Task: estimate the r2SCAN+SOC result for a Sc atom occupying a Zr lattice site in trigonal Bi2FeZr3Hf3 [No. 157] (sublattice concentration 1/9) (remark: doubtful: it includes the strain energy of another functional's geometry).
Answer: substitution energy -0.4 eV